Crystal & Case & Functional & Remark & Adsorbate binding energy E$_b$ (more negative = stronger binding) [eV] \\
\hline
C$_2$H$_4$/α-quartz SiO$_2$(0001), geminal silanol density 9.7 nm⁻² & molecularly adsorbed at 0.70 per nm² & rev-vdW-DF2//r²SCAN+rVV10 & the same calculation in r2SCAN+rVV10 missed its lab check & -0.19 \\